Calculated properties

Formula	Symmetry	Method	Inverse range of the screening [Å⁻¹]
PbBAsO5	P31	a fit to the RPA's screening (on r²SCAN's bands)	1.35